DFT results

PBEsol+DMFT run on MoNi7 (#225) finished: maximum long-time d-shell magnetic moment in the paramagnetic phase = 0.436 μ_B, max. instantaneous d moment = 1.801 μ_B
PBEsol+DMFT run on (110) Mn3Pt2Ni5 surface (#47), 4.2 Å slab finished: maximum long-time d-shell magnetic moment in the paramagnetic phase = 3.965 μ_B, max. instantaneous d moment = 4.050 μ_B
PBEsol+DMFT run on NbW2Mo (Immm) finished: maximum long-time d-shell magnetic moment in the paramagnetic phase = 0.060 μ_B, max. instantaneous d moment = 1.723 μ_B, m*/m_band = 1.040
PBEsol+DMFT run on antiperovskite Co3SnC, Sb incorporated on the Sn sublattice (Sb_Sn), 1 out of 7 finished: maximum long-time d-shell magnetic moment in the paramagnetic phase = 0.323 μ_B, max. instantaneous d moment = 1.430 μ_B
PBEsol+DMFT run on Heusler NbCo2Al, Mg incorporated on the Co sublattice (Mg_Co), doped with 12.5% magnesium finished: maximum long-time d-shell magnetic moment in the paramagnetic phase = 0.839 μ_B, max. instantaneous d moment = 1.727 μ_B
PBEsol+DMFT run on FeGa3 (#136), Te incorporated on the Ga sublattice (Te_Ga) (3-fold site), 1 out of 24 finished: maximum long-time d-shell magnetic moment in the paramagnetic phase = 0.256 μ_B, max. instantaneous d moment = 1.669 μ_B
PBEsol+DMFT run on Fe11Si5 (#221), Cu incorporated on the Si sublattice (Cu_Si) (site 2 of 3), 1 out of 10 finished: maximum long-time d-shell magnetic moment in the paramagnetic phase = 2.378 μ_B, max. instantaneous d moment = 2.635 μ_B
PBEsol+DMFT run on Fe2ZnAl (P4/mmm) finished: maximum long-time d-shell magnetic moment in the paramagnetic phase = 1.802 μ_B, max. instantaneous d moment = 2.282 μ_B
PBEsol+DMFT run on ScCo (Pm-3m), Ir substituting for Co, 1 in 16 finished: maximum long-time d-shell magnetic moment in the paramagnetic phase = 0.215 μ_B, max. instantaneous d moment = 1.386 μ_B
PBEsol+DMFT run on NiAg8 (#139), neutral H interstitial (H_i), calculated in a cell of 27 atoms finished: maximum long-time d-shell magnetic moment in the paramagnetic phase = 0.456 μ_B, max. instantaneous d moment = 0.985 μ_B
PBEsol+DMFT run on TiMnGaC (#187), N incorporated on the C sublattice (N_C), 1 out of 8 finished: maximum long-time d-shell magnetic moment in the paramagnetic phase = 2.196 μ_B, max. instantaneous d moment = 2.813 μ_B
PBEsol+DMFT run on (11-20) Cr2AlC surface (#166), 7.0 Å slab finished: maximum long-time d-shell magnetic moment in the paramagnetic phase = 3.246 μ_B, max. instantaneous d moment = 3.527 μ_B
PBEsol+DMFT run on clinopyroxene MgGeO3, Mo incorporated on the Mg sublattice (Mo_Mg) (site 2 of 2), doped with 12.5% molybdenum finished: maximum long-time d-shell magnetic moment in the paramagnetic phase = 2.823 μ_B, max. instantaneous d moment = 2.960 μ_B
PBEsol+DMFT run on RuCoPbO6 (#149) finished: maximum long-time d-shell magnetic moment in the paramagnetic phase = 1.158 μ_B, max. instantaneous d moment = 1.977 μ_B
PBEsol+DMFT run on CoPt4 (R-3m), (10-11) surface, 4.7 Å film finished: maximum long-time d-shell magnetic moment in the paramagnetic phase = 1.613 μ_B, max. instantaneous d moment = 1.935 μ_B
PBEsol+DMFT run on LaNbPO (#129) finished: maximum long-time d-shell magnetic moment in the paramagnetic phase = 0.166 μ_B, max. instantaneous d moment = 1.721 μ_B, m*/m_band = 1.139